With r2SCAN, we obtain for PtSnS (space group Pca21) a magnetic moment per atom of 0.00 μB per atom. With PBE, we obtain for Na2H(OH) (space group P42/m) a mean atomic volume of 14.3 Å3/atom. With PET-MAD corrected by r2SCAN, by heating in classical dynamics, we obtain for TlPaWO6 (space group Ima2) (temperature: 1200) a transition temperature Ttr for the first symmetry change of the mean structure (MD, DFT-corrected interatomic potential) of 262 K. With r2SCAN+rVV10, we obtain for K2AgFeI6 (space group P21/c) a formation enthalpy of -0.83 eV atom⁻¹. Calculations on CaMn2N2 (space group I-4m2) with r2SCAN yield a mean atomic volume of 13.1 Å3/atom. With HSE06, we obtain for CsRbMoO4 (space group Pnma) a calculated direct gap Eg^dir of 6.27 eV and a ρ of 4.00 g/cm³. With r2SCAN+rVV10, we obtain for Cs3NaPb7O16 (space group Cmcm) a mean atomic volume of 20.3 Å3/atom. Calculations on ZrFe4Co8 (space group I4/mmm) with r2SCAN yield a site magnetic moment (max.) of 2.91 μ_B, a magnetic polarization J of 1.78 T, an absolute spin polarisation at the Fermi level of 54 % and an energy change from FM to the most stable non-FM ordering of 212 meV per magnetic atom. Calculations on Ag3BiS3 (space group R3c) with r2SCAN+D4 yield a mean atomic volume of 22.1 Å3/atom. With PBEsol, fully quasi-harmonic, we obtain for V2CrBC2 (space group Cmcm) a mean linear thermal expansion coefficient at 300 K (full QHA, PBEsol) of 6.0 ppm/°C. Calculations on Zr2Ta3OsSi2 (space group P4/mmm) with PBE yield a formation enthalpy of -0.52 eV atom⁻¹. With r2SCAN, we obtain for LuCo4Cd (space group F-43m) a magnetic moment per atom of 1.03 μB per atom.